| Formula | Space group | System | Functional | Total (electronic + ionic) dielectric constant | experimental value |
|---|---|---|---|---|---|
| potassium chloride KCl2 | C2/m, #12 | - | DFT (PBEsol) | 9.0 | - |
| MgO2 | Pa-3 | -1.5% biaxial strain in the (001) plane | DFT (PBEsol) | 6.3 | - |
| vacancy-ordered double perovskite rubidium hexachlorostannate | - | uniaxial [001] strain of +2% | DFT (r2SCAN) | 6.6 | - |
| LaScO3 | P-6m2 | - | DFT (PBEsol) | 16.9 | LaScO3 (Pnma): static permittivity 30 (298 K) |
| K2ScInO4 | P2/m | on the lattice of K2TlInO4 | DFT (PBEsol) | 24.9 | - |
| Rb2PdO2 | Immm | - | DFT (PBEsol) | 10.0 | - |
| Rb2PdF3Cl | Amm2 | on the lattice of K2PdF3Cl | DFT (r2SCAN) | 4.5 | - |
| BaHSCl | P6_3mc, #186 | - | DFT (r2SCAN) | 7.7 | - |
| magnesium zinc cadmium sulfide Mg2ZnCd2S5 | Imm2, #44 | - | DFT (PBEsol) | 8.3 | - |
| Al5C3N | P6_3mc, #186 | +1% strain along [11-20], no Poisson relaxation | DFT (r2SCAN) | 14.3 | - |
| scandium gallium nitride Sc5GaN6 | Cm, #8 | - | DFT (r2SCAN) | 12.1 | - |
| francium cadmium chloride FrCdCl3 | Pm-3m, #221 | shear strain of +0.75% between the [110] and [001] directions | DFT (PBEsol) | 11.4 | - |